Simulation summary

crystal	method	remark	result
amorphous silicon magnesium yttrium titanium oxynitride (Si₀.₅₆Mg₀.₂Y₀.₁₆Ti₀.₀₈O₁.₃₁₆N₀.₂₆₉)	r2SCAN meta-GGA	a learned potential made the glass	calculated gap with tail states 2.83 eV
amorphous Si53B29Ti18 oxide	r2SCAN+rVV10	a learned potential made the glass	density 2.280 g/cm³; Young's modulus 47.1 GPa; mean coordination of the cations 3.80; mean bond length 1.607 Å; formation energy -2.89 eV/atom
amorphous silicon lanthanum aluminum oxynitride (Si₀.₈₃La₀.₁Al₀.₀₇O₀.₅₅₅N₀.₉₀₆)	r2SCAN+rVV10	a learned potential made the glass	density 3.376 g/cm³; Young's modulus 165 GPa; mean coordination of the cations 4.30; mean bond length 1.855 Å; formation energy -1.82 eV/atom
amorphous W₀.₁₁Te₀.₈₉Ox	r2SCAN+rVV10	a learned potential made the glass	density 5.803 g/cm³; Young's modulus 46.7 GPa; mean coordination of the cations 4.30; mean bond length 1.965 Å; formation energy -1.25 eV/atom